Calculated properties

With PBE, we obtain for a two-dimensional (2D) nanosheet of ordered InSe$_{0.5}$S$_{0.5}$ (space group R3m, No. 160) (2 monolayers) (remark: doubtful) an ionization potential of 6.0 eV.
Calculations on a PtCoO$_{2}$ delafossite(11$\bar{2}$0) slab (5.6-Å-thick slab) with PBEsol yield a mean distance to the nearest neighbour of 1.875 Å, a distance between the film's outermost nuclei of 4.184 Å and a shortest distance between two atoms of 1.836 Å.
Calculations on a BiSbSeTe$_{2}$(010) slab (space group Cm, No. 8) (4.2-Å-thick slab) with WC yield a calculated band gap of 1.4 eV.
Calculations on the (010) surface of Hf4CN3 (space group C2/m) (8.1 Å film) with PET-OMat-S (machine-learned potential) yield a surface energy of 2.5 J/m².
With RPBE, we obtain for a two-dimensional (2D) nanosheet of ordered MoTe$_{0.5}$S$_{1.5}$ an electron affinity of 3.7 eV.
Calculations on the (101) surface of niobium nickel silicide NbNiSi (space group P4$_{2}$/mmc, No. 131) (6.6-Å-thick slab) with AM05 yield a work function of 3.1 eV.
Calculations on the yttrium fluoride YF$_{3}$ (space group P$\bar{3}$m1, No. 164) with PBEsol yield a lattice constant a of 3.917 Å, a lattice constant c of 4.327 Å, a density of 4.213 g/cm³, a mean distance to the nearest neighbour of 2.236 Å and a shortest distance between two atoms of 2.163 Å. As measured, YF3 (orthorhombic, Pnma) has a density of 5 g/cm³.
Calculations on Al3PN2 (space group Cmc21) with PBE yield a mean electron effective mass of 0.39 electron masses.
With PBEsol+D3, we obtain for a Te atom occupying an As lattice site ($\mathrm{Te_{As}}$) (next to 1 Al and 3 Ga) in CuPt-ordered Ga$_{0.5}$Al$_{0.5}$As (sublattice concentration 1/14) (remark: doubtful: it includes the strain energy of another functional's geometry) a substitution energy of 1.1 eV.
With r²SCAN, we obtain for an alpha-ThSi2-type SrSi$_{2}$(100) slab (8.8-Å-thick slab) a work function of 3.1 eV.
With vdW-DF-cx, we obtain for ordered Mg$_{0.5}$Cd$_{0.5}$SnO$_{3}$ (space group R3, No. 146) a calculated widest gap near the Fermi level of 1.703 eV and a calculated gap between filled and empty levels of 1.703 eV.
Calculations on a vacancy-ordered double perovskite Cs$_{2}$PtBr$_{6}$(110) slab (3.8-Å-thick slab) with r2SCAN+D3(BJ)-ATM yield an ionization potential of 6.5 eV.